DFT results

r²SCAN run on zincite (ZnO), Al_{Zn}–Mg_{Zn} pair, charge +1, Cs symmetry, local vibrational mode: the 5th highest of 9, in a phonon gap finished: mode kinetic energy fraction on O at 1.96 Å from the defect's Mg = 0.03, angle between the c axis and the displacement of the defect Mg atom = 47 degrees
PBE0-D3(BJ)//ωB97X-D3(BJ) run on gas-phase oxygen transfer Ir(EtCp)(CO) + N2O → IrO(EtCp)(CO) + N2 (remark: the same calculation in ωB97M-V missed its lab check on activation energies; strong spin-orbit coupling is left out; a far lower saddle may exist) finished: enthalpy change at 298 K from the separated reactants to the singlet activated complex of step 2 of 2 = -18.0 kJ/mol
harmonic transition-state theory on RPBE//rev-vdW-DF2 run on reaction SiH3Cl* → SiH2Cl* + H* on Si-terminated IrSi(011) (axes b < a < c) precovered with 4.4 PF3 per nm², 1.57 nm² cell finished: log10 of the reverse reaction rate per site in s⁻¹ at unit coverages and 300 °C = 8.7
LC-ωPBE-D3(BJ)/SMD//B3LYP-D4 with no outer waters run on aqueous conversion of [Mg(C4H5O6)(H2O)5]⁺ (octahedral, singlet, ligand bound by 1 carboxyl O, protonated at alcohol O ×2 and carboxyl O) to [Mg(C4H5O6)(H2O)4]⁺ (octahedral, singlet, ligand bound by 1 alcohol OH and 1 carboxyl O, protonated at alcohol O, carboxyl O and coordinated alcohol O), balanced by liquid water; ligand, in any protonation state: L-tartrate (remark: not checked against measurements) finished: standard Gibbs energy difference (products − reactants) at 25 °C = -5.3 kJ/mol
HSE06 ΔSCF on r2SCAN+rVV10 geometries run on hydroxyl-covered monoclinic HfO₂(1̄11) with OH densities of 2.3 nm⁻² (terminal) and 2.3 nm⁻² (bridging), Co atom (bonded to N and 3 C) of intact adsorbed Co(CO)3(NO), coverage 0.76 per nm² (remark: not checked against measurements; a bond of the surface opens; less sure for a transition metal in a compound) finished: ΔE_b(Co 2p3/2) relative to the Co site with bonds to N and 3 C in an isolated Co(CO)₃(NO) molecule = -1.49 eV
ωB97M-V/C-PCM//B3LYP-D4 with no outer waters run on aqueous complexation reaction [TiO(H₃PO₄)(H₂O)₄]2+ + H₃PO₄ = [Ti(H₂PO₄)(H₃PO₄)(OH)(H₂O)₃]2+ + H₂O, ligand, in any protonation state: phosphate (remark: not checked against measurements, and ωB97M-V/SMD's mean absolute error on binding constants is 9.3 log units) finished: log10 equilibrium constant (25 °C) = 5.6
r2SCAN+rVV10 run on InF3(01-12), ligand transfer F* + AlCl(CH3)2 → CH3* + AlFCl(CH3), which hands CH3 to a top In atom (originally bonded to 6 F; already with 2 CH3 in place of as many F), 1.17 nm² cell (remark: this method missed its lab check on barriers; a higher saddle may lie on the way; a lower path may exist; other bonds change too; the barrier may be largely the molecule's release from another site) finished: intrinsic activation energy (relative to the adsorbed reactant) = 2.14 eV, energy of the transition state relative to the isolated reactants = -0.50 eV, reverse activation barrier relative to the adsorbed products = 2.30 eV, overall barrier including desorption (largest rise from any state to a later one) = 3.06 eV
GGA-PBEsol run on Be-doped polar orthorhombic HfO₂ (Pca2₁) with Be on 3.12% of cation sites and charge-compensating vacancies on 1.56% of O sites, clamped to the polar phase's (111) plane at 0% biaxial strain, in its own lowest orientation, one quasi-random Hf31BeO63 cell (remark: not checked against measurements) finished: minimum pseudocubic lattice parameter = 5.023 angstrom, middle pseudocubic lattice parameter = 5.030 angstrom, longest edge of the pseudocubic cell = 5.236 angstrom
r²SCAN run on boron diffusion along the [001]-tilt Σ13 (510) symmetric grain boundary in bcc W (remark: this method missed its lab check) finished: diffusion activation energy along [001], including any defect formation = 3.16 eV, diffusion activation energy along [15̄0], including any defect formation = 4.58 eV, change in diffusion activation energy from bulk to boundary (direction of lowest activation energy) = 1.46 eV, activation energy in the easiest direction minus the bulk value, plus the segregation energy = -3.35 eV
DD-r2SCAN run on tetragonal SrTiO₃ (I4/mcm, no. 140), Ag_{Ti}, net spin 1 μB at charge 0 and 2 μB at charge -1 (remark: one charge is never the lowest (negative U); depends on the cell's size; may include a distortion of the host itself) finished: acceptor ionization energy (-/0) = 1.07 eV, (-/0) defect level below the bottom of the conduction band = 2.68 eV
r²SCAN run on HfC (Fm3̄m, no. 225), Fᵢ diffusion, at rest F takes a site of C and pushes that atom out, at the highest saddle for diffusion in three dimensions, F next to 1 C (remark: rough, from a coarse k-mesh) finished: trace of the relaxation volume tensor = 12.6 Å³
PBEsol ΔSCF on r2SCAN+rVV10 geometries run on α-cristobalite SiO2(101) with 4.9 single silanols per nm², N atom (in C7H13N2Zr; bonded to 2 C and Zr) of the adsorbed product of the step O-Zr(C5H5)(NMe2)2* + NH3 → O-Zr(C5H5)(NH2)(NMe2)* + HNMe2 (earlier: ZrCp(NMe2)3 binds at O-H and loses NMe2 as HNMe2), coverage 0.61 per nm² (remark: not checked against measurements; the product may have lower forms) finished: N 1s BE shift relative to the average over 3 N atoms with 2 C and one Zr neighbor in free ZrCp(NMe2)3 molecules = 0.65 eV
HISS run on wurtzite AlN (P6₃mc, no. 186), P_{Al}, net spin 1 μB at charge +1 and 0 μB at charge 0, in a metastable form at charge +1 (remark: one charge is never the lowest (negative U); this method missed its lab check) finished: (0/+) defect level above the top of the valence band = 3.64 eV, donor ionization energy (0/+) = 2.98 eV
HSE06-D3(BJ)//r2SCAN+rVV10 run on bare InN(101̄0), reaction Ga(C2H5)3(g) → Ga(C2H5)2* + C2H5* (dissociative adsorption; Ga(C2H5)2 goes to the N atom and C2H5 to the In atom) at two bonded surface atoms (bare In and bare N), 1.61 nm² cell (remark: r2SCAN+rVV10 missed its lab check on barriers) finished: activation barrier from the adsorbed state = 0.07 eV, apparent activation energy (TS relative to the separated reactants) = -2.29 eV, reverse activation energy = 0.78 eV
r²SCAN run on amorphous ternary oxide containing indium and gallium in a mole ratio of 3 to 1, O atom (bonded to 3 In and 1 Ga; 2.84 Å from the defect) at an O vacancy (charge +2; the missing O was bonded to 3 In; nearest metals In at 2.5 Å, In at 2.6 Å, In at 2.9 Å, Ga at 3.1 Å and In at 3.2 Å) (remark: such values missed their lab check; a learned potential made the glass; includes a lasting rearrangement of the glass) finished: ¹⁷O quadrupolar coupling constant C_Q = -2.04 MHz, EFG asymmetry parameter η = 0.76
HSE run on O vacancy with added F near the Al₂O₃/In-terminated InAs(001) interface, 0.4 Å into the amorphous Al2O3 from interface 1, the upper cation-terminated (001) face of InAs against Al2O3 (remark: one site in one model; includes a wider rearrangement of the stack; a lower structure may be missing; not checked against measurements) finished: energy released on binding a free F atom when E_F lies at the top of the InAs valence band = 5.34 eV, binding energy relative to an isolated F atom with the Fermi level at midgap of InAs (positive = bound) = 5.46 eV, energy released on binding a free F atom with the Fermi level at the bottom of the InAs conduction band = 5.58 eV
r2SCAN+rVV10 run on LiF(100), ligand transfer F* + Ti(NMe2)4 → NMe2* + TiF(NMe2)3, which hands NMe2 to a top Li atom (originally bonded to 5 F), 1.18 nm² cell (remark: crowded by its periodic images; the saddle may be that of another motion) finished: zero-point correction to the activation barrier from the adsorbed state = -0.02 eV, zero-point contribution to the energy of the transition state above the separated reactants = -0.03 eV
r²SCAN run on interstitially incorporated Co in amorphous Zr₂Al₂O₇, charge 0, mean over cells (remark: a learned potential made the glass; charge or spin leaves the guest in some cells) finished: Bader charge of Co at the transition state of migration = 0.69 e, total magnetic moment at the transition state of migration = 2 Bohr magnetons, closest-atom distance from Co in the transition-state configuration for migration = 1.90 angstrom, glass strain energy at the top of the migration barrier = 3.35 eV
r²SCAN run on Mo (Im-3m), free-standing 2.9 nm thick (110) film, 13 atomic layers, with 7.1 F atoms/nm² adsorbed in an ordered layer on the top face, 300 K, current along [1-1-1] (remark: not checked against measurements) finished: ballistic conductance per unit width at E − E_F = -0.2 eV = 37.9 G₀/nm, ballistic conductance per unit width at E − E_F = -0.1 eV = 38.8 G₀/nm, ballistic conductance per unit width at E − E_F = +0.1 eV = 39.3 G₀/nm, ballistic conductance per unit width at E − E_F = +0.2 eV = 41.5 G₀/nm
r2SCAN with a full core hole run on a-InGaZnO (In:Ga:Zn = 1:4:1), O atom (neighbours Ga at 1.94 Å (which has 4 O), Ga at 1.95 Å (4 O), Ga at 2.06 Å (5 O), Zn at 2.31 Å (5 O)), defect-free, quenched sample 1, 1 eV broadening, energy scale calibrated to ZnO's measured peak (remark: not checked against measurements; a learned potential made the glass) finished: X-ray absorption cross section at the single peak of the oxygen K edge = 1.57 Mb
HSE run on monoclinic ZrO2 (P21/c), Cl on O's site next to Si on Zr's site, charge 0, spin 1/2, on the O site with 3 Zr at a mean 2.09 Å, about C1 symmetry, nucleus: Zr with 7 O at 2.05 to 2.31 Å, 3.3 Å from the atom with the most spin (remark: this charge is never the stable one) finished: site spin magnetisation (Voronoi-cell integration) = 0.041 electrons, l = 0 projected spin population in the atom's PAW sphere = 0.003 electrons, d-projected spin magnetization within the atom's PAW sphere = 0.028 electrons
DD-PBE0 on HSE06 geometries run on corundum (Al₂O₃), Cl_{O}–Cl_{O} pair, charge +1, spin 1/2, about C1 symmetry, nucleus: Al with 3 O at 1.78 to 1.80 Å, part of the defect and with the most spin (remark: this charge is never the stable one; the isotropic part lacks core polarization) finished: isotropic component of the aluminum-27 hyperfine interaction = 1109 MHz, ²⁷Al anisotropic hyperfine constant b (A∥ = a + 2b) = 41.0 MHz
r²SCAN run on TiAl (P4/mmm, no. 123), suspended (110)-oriented film, 1.27 nm in thickness,, indices of the four-atom cell, 9 atomic layers, both faces Al-terminated (remark: this method missed its lab check on elements' work functions) finished: workfunction ϕ = 4.18 eV
GGA-PBEsol run on Ni (Fm3̄m, no. 225), suspended (110)-oriented film, 1.84 nm in thickness,, 15 atomic layers, 300 K, current along [1-10], by projection on atomic spheres finished: fraction of the ballistic conductance carried by layer 7 from the top = 6.8 %, fraction of the ballistic conductance carried by layer 8 from the top = 6.7 %
PBEsol + Landauer transport run on hcp Ru (202̄1)[12̄10] symmetrical tilt grain boundary containing Cl, substituting for Ru, 1.39 solute atoms per nm² (remark: the same calculation in r2SCAN missed its lab check on pure metals' clean boundaries; may not be converged) finished: excess specific resistance relative to the clean boundary = 0.072 fΩ m², resistance–area product (RA) = 0.544 fΩ m², ⟨R⟩, average electron reflection probability = 44.8 %, specific Landauer conductance (per unit area) = 0.8243 ×10¹⁵ S/m²
ωB97M-V//ωB97X-D3(BJ) run on gaseous La(OEt)2, name: diethoxolanthanum (remark: not checked against measurements) finished: adiabatic electron affinity = 0.63 eV
LAK on r2SCAN geometries run on amorphous ternary oxide containing gallium and zinc in a mole ratio of 1 to 1, O atom (bonded to 2 Ga and 1 Zn at 1.86 to 2.01 Å), defect-free, quenched sample 3 (remark: such values missed their lab check; a learned potential made the glass) finished: ¹⁷O quadrupolar coupling constant C_Q = -4.68 MHz
r2SCAN+rVV10 run on unsupported 8-cation-layer (011) slab cleaved from ferroelectric o-Hf₀.₅Zr₀.₅O₂ (Pca21), polar axis c, Hf and Zr in alternate planes, with 1 × (3 O replaced by 2 N) on each face per 37 Å² cell (remark: not checked against measurements; includes the effect of the field from its faces' net charge; the bare film is only metastable) finished: energy of the substituted film plus released H₂O minus that of the bare film plus consumed NH₃, per 3 O replaced by 2 N = 4.236 eV
PBEsol ΔSCF on r2SCAN geometries run on orthorhombic Hf0.5Zr0.5O2 between TiN(111) electrodes with 5.6 more O per nm², Ti atom (bonded to 3 N at 2.03 to 2.08 Å, 1 O at 2.37 Å and 1 Si at 2.54 Å; bonded to the added Si; in the electrode's outer plane that the polarization points towards) at Si on Hf's site (2.0 Å into the orthorhombic Hf0.5Zr0.5O2 from the electrode's outer plane that the polarization points towards) in a stack (remark: atoms' shifts narrowly missed their lab check; one small model of the interface; the oxide has a head-to-head domain wall; includes a wider rearrangement of the stack; atoms move off their sites) finished: Ti 2p3/2 core-electron binding energy (CEBE) from the Fermi level, with one-line calibration to experiment = 454.84 eV, ΔE_B(Ti 2p) relative to the electrode-interior average without the defect = -0.76 eV, Ti 2p initial-state shift with respect to the average binding energy in the electrode interior of the defect-free stack = -0.73 eV, final-state contribution to the Ti 2p core-level shift relative to the mean line inside the electrode without the defect = -0.03 eV
LAK ΔSCF on r2SCAN geometries run on amorphous ternary oxide containing gallium and zinc in a mole ratio of 5 to 1, O atom (of a hydroxyl; neighbours Ga at 2.03 Å (which has 4 O), Ga at 2.10 Å (5 O), Zn at 2.36 Å (5 O); H at 0.981 Å; 0.98 Å from the defect) at interstitial H (charge +1; as a hydroxyl; nearest metals Ga at 2.4 Å, Ga at 2.4 Å, Ga at 2.5 Å, Ga at 2.9 Å and Zn at 3.1 Å) (remark: a learned potential made the glass; without the cell's charged background, about 0.2 eV higher per unit of positive charge) finished: E_B(O 1s) − ⟨E_B(O 1s, defect-free film)⟩ = 1.46 eV
PBEsol ΔSCF on r2SCAN+rVV10 geometries run on a-InGaZnO₄ (6.9 OH/nm²), Ta atom (in C6H18N3Ta; bonded to 3 N, and to 2 O of the surface) of the adsorbed product of the step O-H* + O-Ta(NMe2)4* → (O)2Ta(NMe2)3* + HNMe2 (earlier: Ta(NMe2)5 binds at O-H and loses NMe2 as HNMe2), coverage 0.86 per nm² (remark: its lab check passed, but had no case like this; one small patch, and a learned potential made the glass; the surface is metastable, as it has a lower form; its calibration, in a metal, may not carry over; the product may have lower forms; less sure for a transition metal in a compound) finished: BE(Ta 4f7/2) relative to E_vac of the surface prior to adsorption (single-line experimental calibration) = 29.75 eV
GGA-PBEsol run on H-terminated Si(110) (apart from the reaction site), band of the rock of SiH2 bonded to C and Ge (mixed with the rock of CH3 bonded to Si; one mode per cell) at the reacting site after the step SiH3CH3(g) → SiH2CH3* + H* (at two bonded surface atoms (bare Ge and bare Ge)), 1.3 nm² cell (remark: not checked against measurements; the product may have lower forms) finished: infrared intensity I_⊥ (per cell, field perpendicular to the surface plane) = 0.1 km/mol